Calculated properties

the gas-phase dissociation MoF3Cl2⁻ → MoF3Cl⁻ + Cl was studied in ωB97M-V//ωB97X-D3(BJ) (remark: not checked against measurements), where its dissociation energy at 0 K equals 3.60 eV.
Within HSE06-D3(BJ)//r2SCAN+rVV10 with a CCSD(T) cluster correction, the etch step (*O)2SiF2 + SF4(g) → (*O)SiF3 + *OSF3 (SF4 breaking the Si-O back bond) on geminal-silanol-terminated α-quartz SiO2(0001) (9.7 OH nm⁻²) (computational cell spanning 1.44 nm² in the surface plane) (remark: not checked against measurements) is found to have a reactant adsorption energy (negative if bound) of -0.48 eV and an energy of the product state with respect to the non-interacting reactants of 1.58 eV.
Within optB88-vdW//rev-vdW-DF2, an adlayer of SiCl on the Si-terminated (10-12) surface of NbSi2 (1.53 nm² of surface per periodic cell) (remark: not checked against measurements; the surface itself rearranges) is found to have an average formation energy per adsorbate at a coverage of 5.2 nm⁻², relative to gas-phase SiH4, HCl and H2 of -1.49 eV, an average formation energy per adsorbate at a coverage of 6.5 nm⁻², relative to gas-phase SiH4, HCl and H2 of -1.37 eV and an average formation energy per adsorbate at a coverage of 10.4 nm⁻², relative to gas-phase SiH4, HCl and H2 of -0.99 eV.
O interstitial in amorphous In-Zn-O (In:Zn = 5:1) (at a site where it rests at charge 0 as a peroxide ion, with O bonded to In at 2.11 Å, In at 2.27 Å, and O bonded to Zn at 2.15 Å, In at 2.23 Å, In at 2.23 Å, Fermi level at the conduction band minimum, against ½O2) was studied in HISS (remark: a learned potential made the glass; not checked against measurements, and a related check on crystals missed; a single hole may be bound too weakly; one site in one model), where its formation energy at charge -1 equals 0.47 eV.
The reaction toluidine → C7H8N* + H* (by N-H scission, with the H going to the surface's N; toluidine = p-toluidine) on clean (100) surface of TiN (cell footprint 1.16 nm²) was studied in r2SCAN+rVV10, where its transition-state Bader charge of the reacting Ti atom equals 1.88 e and its transition-state Bader charge of the reacting H atom equals 0.48 e.
Within transition-state theory on HSE06-D3(BJ)//r2SCAN+rVV10 with a ωB97M-V cluster correction, the reaction H* + H* → H2(g) (recombinative desorption) at neighbouring atoms of two dimers in one row (Si-H and Ge-H) on Si0.5Ge0.5(001) 2×1, H-covered, strained to Si, −2.0% (cell cross-section 2.36 nm² parallel to the surface) (remark: r2SCAN+rVV10 missed its lab check on barriers; one random arrangement of the alloy) is found to have a decadic logarithm of the kinetic constant for passing over the barrier, k in s⁻¹, at 400 °C of -3.3, a decadic logarithm of the kinetic constant for passing over the barrier, k in s⁻¹, at 600 °C of 0.8, a decadic logarithm of the kinetic constant for passing over the barrier, k in s⁻¹, at 800 °C of 3.3 and a decadic logarithm of the kinetic constant for passing over the barrier, k in s⁻¹, at 1000 °C of 5.1.
Within rev-vdW-DF2, the band of the torsion of OH bonded to Si (mixed with the bend of NH bonded to two Si; 3 modes per cell) on β-phase Si3N4 (0001) surface with areal densities of 6.0 OH/nm² and 6.0 NH/nm² (cell covering 1.5 square nanometres) (remark: such values missed their lab check in r2SCAN+rVV10; less sure, as it couples to atoms that were held) is found to have a mean harmonic wavenumber weighted by IR intensity of 594 cm⁻¹.
Within r2SCAN + spin-orbit coupling + Boltzmann transport, ditantalum nitride (Ta2N) (P-3m1) (remark: the same calculation in r2SCAN missed its lab check) is found to have an a-axis phonon-limited resistivity at 673 K of 62.2 μΩ-cm, a phonon-limited electrical resistivity along c at 673 K of 34.2 μΩ-cm and an orientationally averaged phonon-limited resistivity at 673 K of 48.9 μΩ-cm.